Calculated properties

Ba4Sr2N3H3 (C2/m) by PBEsol → calculated electronic band gap 1.70 eV
Al5Ge (Cmmm), neutral Al_Ge defect, Ge-rich environment, 36 atoms per supercell by HSE06 (remark: doubtful: it includes the strain energy of another functional's geometry) → formation energy E_f -0.63 eV
Y2RuF2 (I4/mmm) by BEEF-vdW (remark: doubtful: it includes the strain energy of another functional's geometry) → E_form -2.32 eV per atom
HfTaFe4 (F-43m), neutral V_Ta defect, periodic cell with 24 atoms by mBEEF (remark: doubtful) → total spin moment per cell 28.96 μ_B
Y3Pd2Zn (P4/mmm), Li_Pd defect, site fraction 1/8 by AM05 → DOS near E_F (about ±0.4 eV) 0.720 states/eV per atom
CdMn2Br6, neutral V_Mn defect in a sheet, periodic cell with 36 atoms by HSEsol → ionization potential (IP) 6.71 eV
L12 Pt3Ag, Pb_Ag defect, 25% Pb substitution by LDA → DOS near E_F (about ±0.4 eV) 0.922 states/eV per atom
UCo5Si3 (P4/mmm) by r2SCAN-L → DOS near E_F (about ±0.4 eV) 0.837 states/eV per atom, degree of spin polarisation around E_F 25.21 %, largest on-site spin moment 1.964 μ_B
Cu4Al (P-3m1), (0001) surface, 20.3 Å film by LDA → DOS near E_F (about ±0.2 eV) 0.363 states/eV per atom
Ti4VFe5 (P4/mmm), (110) surface, 8.2 Å film by PET-OMat-S (machine-learned potential) → surface energy 2.39 J m⁻²
TlSn2Br5 (Fmmm), Pb_Tl defect, site fraction 1/4 by HSE06 → calculated largest eigenvalue gap in the neighborhood of the Fermi level 2.980 eV, calculated gap between the highest occupied and lowest unoccupied levels 0.000 eV
BaMgPt2Al (I-4m2), (100) surface, 8.6 Å film by rVV10 (remark: doubtful: it includes the strain energy of another functional's geometry) → surface energy 1.04 J m⁻²
Ti2W2N3 (I4/mmm), C_N defect (next to 4 Ti and 2 W), site fraction 1/15 by optPBE-vdW (remark: doubtful: it includes the strain energy of another functional's geometry) → energy of substitution 1.22 eV
(100)-oriented YNbAsO surface (P4/nmm), 5.9 Å thick layer by HSE06 → calculated electronic band gap 0.00 eV
Cd4HgS4Te (Imm2) by r2SCAN+rVV10 → calculated E_g^dir 0.600 eV
CuGa5Te8 (C2), neutral V_Ga defect (site 3 of 4), periodic cell with 42 atoms by HSE06 → calculated largest eigenvalue gap in the neighborhood of the Fermi level 1.065 eV, calculated gap between the highest occupied and lowest unoccupied levels 0.000 eV